Computed values

Calculations on In2Al5Sb4As3 (space group R3m) (at 3 GPa) with HSE06 yield a calculated smallest direct gap of 1.254 eV.
With r2SCANh, we obtain for α-SnSe a calculated smallest direct gap of 1.556 eV. In the lab, it shows a smallest direct gap of 1.2 eV (orthorhombic, 300 K).
Calculations on CsPbCO3F (space group P-6m2) with HSE06 yield a calculated smallest direct gap of 5.064 eV.
With HSE06, we obtain for La2TaNbSe8 (space group C2) (on the lattice of Lu2TaNbSe8) a calculated smallest direct gap of 0.526 eV.
With HSE06, we obtain for Sr5CaO6 (space group C2/m) a calculated smallest direct gap of 4.922 eV.
Calculations on Cd2Mg3S3Se2 (space group R3m) with mBJ yield a calculated smallest direct gap of 2.760 eV.
With HSE06, we obtain for Zn2AlBiO6 (space group R3) (-2% biaxial strain in the (11-20) plane) a calculated smallest direct gap of 2.603 eV.
Calculations on InGaSSe (space group R3m) (-1% biaxial strain in the (0001) plane) with HSE06+D3(BJ) yield a calculated smallest direct gap of 1.728 eV.
Calculations on 3R-MoSSe (space group R3m) (-0.75% biaxial strain in the (0001) plane) with GW (G0W0@HSE06) yield a calculated smallest direct gap of 2.259 eV.
With AM05, we obtain for AgPbSeI (space group R3m) (on the lattice of NaPbSeI) a calculated smallest direct gap of 1.613 eV.
With PBEsol, we obtain for YScIn2N4 (space group C2/m) (+2.4% biaxial strain in the (001) plane) a calculated smallest direct gap of 1.785 eV.
Calculations on Ge3Si (space group P-4m2) (-1.5% uniaxial strain along [001]) with HSE06 yield a calculated smallest direct gap of 1.078 eV.
With rSCAN, we obtain for Ca2In3GaTe8 (space group Pm) a calculated smallest direct gap of 1.287 eV.
Calculations on Cu2ZnSiSSe3 (space group Cm) (-0.8% biaxial strain in the (001) plane) with LDA yield a calculated smallest direct gap of 0.644 eV.
With CAM-B3LYP, we obtain for Sn7STe6 (space group R-3m) a calculated smallest direct gap of 2.158 eV.
Calculations on PbSnSSe (space group R3m) (+0.8% biaxial strain in the (0001) plane) with SCAN (remark: doubtful: the gap is so narrow that the bands may be crossed or inverted) yield a calculated smallest direct gap of 0.126 eV.
With HSE06, we obtain for NaTlS2 (space group P-6m2) a calculated smallest direct gap of 2.603 eV.
With HISS, we obtain for MgZnSSe (space group R3m) (at 1 GPa) a calculated smallest direct gap of 3.238 eV.
Calculations on BiGaO3 (space group Pcca) with HSE06 yield a calculated smallest direct gap of 3.207 eV.
With HSE06, we obtain for In7PAs6 (space group R3m) (at 8 GPa) a calculated smallest direct gap of 1.115 eV.
With B3LYP, we obtain for Pb2CdSnSe4 (space group R-3m) a calculated smallest direct gap of 1.054 eV.
With LDA, we obtain for K3RbF4 (space group Cmmm) a calculated smallest direct gap of 5.672 eV.
With WC, we obtain for hexagonal CdS (+1.5% shear strain between [0001] and [1-100]) a calculated smallest direct gap of 1.049 eV. Experimentally, unstrained CdS (P63mc) has a band gap of 2.41 eV.
Calculations on Mg3BN3 (space group P4/mmm) (at 10 GPa) with B1WC yield a calculated smallest direct gap of 1.455 eV.
Calculations on H2ScBr5 (space group P1) with HSE06+D3(BJ) yield a calculated smallest direct gap of 4.245 eV, a GH of 10.87 GPa, an aggregate Young's modulus Y (VRH) of 25.74 GPa and a Poisson's ratio (Voigt–Reuss–Hill average) of 0.184.
Calculations on Pb4GeSe3Te2 (space group R3m) (on the lattice of Pb4SnSe3Te2) with DD-r2SCANH (remark: doubtful: the cells may differ in a second way, such as a distortion that only some of them made, so their differences needn't come from the stated change) yield a calculated smallest direct gap of 1.030 eV.
With vdW-DF3-opt1, we obtain for B3As2Sb (space group P-4m2) (on the lattice of B3P2Sb) a calculated smallest direct gap of 0.562 eV.
Calculations on LiTlO2 (space group P3m1) with HSE06 yield a calculated smallest direct gap of 2.259 eV.
Calculations on Ga2Al2P3Sb (space group R3m) (+6.75% shear strain between [0001] and [1-100]) with LDA (remark: doubtful: the gap is so narrow that the bands may be crossed or inverted) yield a calculated smallest direct gap of 0.136 eV.
Calculations on In4S4TeSe (space group Imm2) (+1.5% shear strain between [010] and [001]) with PBEsol yield a calculated smallest direct gap of 1.516 eV.
Calculations on Ag3H2F (space group I4/mmm) with r2SCAN yield a calculated smallest direct gap of 1.043 eV.
With rVV10, we obtain for HfPt3S8 (space group P-3m1) a calculated smallest direct gap of 0.935 eV.